Simulation summary

Q: What does HSE06 give for the point defect Y<sub>Zr</sub> in HZO [Pc] (polar orthorhombic phase, Hf and Zr in alternate (001) planes, charge 0, spin 1/2, about C1 symmetry, nucleus: Zr with 7 O at 1.98 to 2.27 Å, 3.12 Å from the atom with the most spin) (remark: a lower, rearranged state exists; the isotropic part is numerically unsure by about 3 MHz; the isotropic part lacks core polarization)?
A: The ⁹¹Zr principal hyperfine coupling constant of smallest magnitude is 2.52 MHz, the A(⁹¹Zr) principal value (middle in magnitude) is 3.21 MHz and the largest-magnitude principal value of the ⁹¹Zr hyperfine tensor is 3.43 MHz.